Simulation summary

Task: estimate the r2SCAN + transition-state theory with a kT/h prefactor result for a regular O atom near the interface of SiO2 on Si0.75Ge0.25(001) strained to Si (0.3 Å into the Si0.75Ge0.25 from interface 1, total charge +1, reaction: H in a bond of the channel → H on the interface's O) (remark: one path at one site in one model; not checked against measurements).
Answer: log10 k<sub>f</sub> (k<sub>f</sub> in s⁻¹, ZPE-corrected) at 125 °C -7.7, log10 k<sub>f</sub> (k<sub>f</sub> in s⁻¹, ZPE-corrected) at 400 °C 1.0, log10 k<sub>r</sub> (s⁻¹, ZPE-corrected, T = 125 °C) -2.9 and log10 k<sub>r</sub> (s⁻¹, ZPE-corrected, T = 400 °C) 3.8

Q: What does r2SCAN+rVV10 + transition-state theory with a kT/h prefactor give for a near-interface Ga dangling bond with three N back-bonds at SiO<sub>2</sub> on both polar faces of GaN (0.7 Å into the GaN from interface 1, the Ga face, (0001), of GaN against SiO2, total charge 0, reaction: among the atoms of Ga-H + HCl, a step that breaks Ga-H and O-H and forms Ga-Cl and H-H) (remark: one path at one site in one model; a more direct path may be much lower; not checked against measurements)?
A: The log10 k<sub>f</sub> (k<sub>f</sub> in s⁻¹, ZPE-corrected) at 125 °C is 9.0, the log10 k<sub>f</sub> (k<sub>f</sub> in s⁻¹, ZPE-corrected) at 400 °C is 10.8, the log10 k<sub>r</sub> (s⁻¹, ZPE-corrected, T = 125 °C) is 6.4 and the log10 k<sub>r</sub> (s⁻¹, ZPE-corrected, T = 400 °C) is 9.3.

Task: estimate the RPBE + transition-state theory with a kT/h prefactor result for a regular Si-O bond near the interface of SiO2 on the polar faces of 4H-SiC (model 3) (0.2 Å into the amorphous SiO2 from interface 1, the Si face, (0001), of 4H-SiC against SiO2, total charge 0, reaction: Si-O + NH3 → Si-NH2 + H-O) (remark: one path at one site in one model; the bonds that change differ from those named; not checked against measurements).
Answer: log10 k<sub>f</sub> (k<sub>f</sub> in s⁻¹, ZPE-corrected) at 125 °C -10.2, log10 k<sub>f</sub> (k<sub>f</sub> in s⁻¹, ZPE-corrected) at 400 °C -0.5, log10 k<sub>r</sub> (s⁻¹, ZPE-corrected, T = 125 °C) -1.2 and log10 k<sub>r</sub> (s⁻¹, ZPE-corrected, T = 400 °C) 4.8

Q: What does RPBE + transition-state theory with a kT/h prefactor give for a near-interface Si dangling bond backed by three O, SiO<sub>2</sub> on Si<sub>0.5</sub>Ge<sub>0.5</sub>(001) strained to Si (3.6 Å into the amorphous SiO2 from interface 2, total charge 0, reaction: Si-H + NH3 → Si-NH2 + H2) (remark: one path at one site in one model; the reactants have a lower arrangement; not checked against measurements)?
A: The log10 k<sub>f</sub> (k<sub>f</sub> in s⁻¹, ZPE-corrected) at 125 °C is 0.2 and the log10 k<sub>f</sub> (k<sub>f</sub> in s⁻¹, ZPE-corrected) at 400 °C is 5.6.

Q: What does r2SCAN+rVV10 + transition-state theory with a kT/h prefactor give for a Si dangling bond (backed by three Si, a model of the Pb1 centre) near the interface of model 2 of the SiO<sub>2</sub>/Si(001) interface (1.1 Å into the Si from interface 2, total charge 0, reaction: Si• + H2O → Si-OH + H) (remark: one path at one site in one model; the released atom ends up bonded, not free; not checked against measurements)?
A: The log10 k<sub>f</sub> (k<sub>f</sub> in s⁻¹, ZPE-corrected) at 125 °C is 5.0, the log10 k<sub>f</sub> (k<sub>f</sub> in s⁻¹, ZPE-corrected) at 400 °C is 8.5, the log10 k<sub>r</sub> (s⁻¹, ZPE-corrected, T = 125 °C) is 4.9 and the log10 k<sub>r</sub> (s⁻¹, ZPE-corrected, T = 400 °C) is 8.4.

Q: What does r2SCAN+rVV10 + transition-state theory with a kT/h prefactor give for a near-interface N dangling bond back-bonded to two Si for Si<sub>3</sub>N<sub>4</sub> on polar Al<sub>0.25</sub>Ga<sub>0.75</sub>N faces (2.4 Å into the amorphous Si3N4 from interface 2, the N face, (000-1), of Al0.25Ga0.75N against Si3N4, total charge 0, reaction: N-H + H′2 → N-H′ + HH′) (remark: one path at one site in one model; an end point may not be fully relaxed; more than one step, with one saddle converged; not checked against measurements)?
A: The log10 k<sub>f</sub> (k<sub>f</sub> in s⁻¹, ZPE-corrected) at 125 °C is -1.7 and the log10 k<sub>f</sub> (k<sub>f</sub> in s⁻¹, ZPE-corrected) at 400 °C is 4.5.